{"compound": "AlH(CH3)2* dissociating into Al(CH3)2* and H* on Al/Ni-terminated NiAl (110) precovered with 2.4 1-dimethylamino-2-propoxide per square nanometre", "system": "1.64 nm² cell, dmap: 1-dimethylamino-2-propoxide", "method": "harmonic transition-state theory on rev-vdW-DF2", "remark": "this method missed its lab check on clean surfaces' barriers; the layer rearranges into a higher form than its reference, and a lower one may exist; an adsorbed state may be short-lived; the layer has a lower arrangement that the search missed; only an estimate, as no saddle converged", "log10 of the forward rate constant in s⁻¹ at 200 °C": 13.0, "log10 of the forward rate constant in s⁻¹ at 300 °C": 13.1, "log10 of the forward rate constant in s⁻¹ at 400 °C": 12.9}
{"compound": "amorphous InGaZnO_x (In/Ga/Zn molar ratio 2/1/1)", "system": "O atom (of a hydroxyl; neighbours Zn at 2.02 Å (which has 4 O), In at 2.11 Å (6 O); H at 0.973 Å; 0.97 Å from the defect) at interstitial H (charge -1; as a hydroxyl; nearest metals Zn at 2.6 Å, Ga at 2.7 Å, In at 2.7 Å, In at 2.7 Å and Zn at 3.1 Å)", "method": "HSE06 ΔSCF on r2SCAN geometries", "remark": "a learned potential made the glass; it may ionize in a larger cell; metals trap two of the electrons, and in HSE06 such forms are almost never as stable as charge +1; without the cell's charged background, about 0.2 eV higher per unit of positive charge", "O 1s XPS binding energy shift vs. the mean over O atoms in the defect-free film [eV]": 0.54}
{"compound": "indium gallium oxide (amorphous, 1 In per 2 Ga)", "system": "In atom (bonded to 5 O at 2.05 to 2.19 Å), defect-free quenched configuration #4", "method": "LAK on r2SCAN geometries", "remark": "such values missed their lab check, which had only other elements; a learned potential made the glass", "nuclear quadrupole interaction constant C_Q(¹¹⁵In) [MHz]": 166}
{"compound": "hexagonal GaN", "system": "defect pair of a Li atom occupying a Ga lattice site and a Mg atom occupying a Ga lattice site, overall spin moment 1 μB when the defect charge is -2, 0 μB when it is -3", "method": "DD-r2SCAN", "remark": "the pair isn't bound at some charges; such values missed their lab check", "photoluminescence linewidth at 0 K for recombination of a conduction-band electron with the defect in charge state -2 [eV]": 0.48, "PL FWHM (0 K, hole capture, initial charge -3) [eV]": 0.43}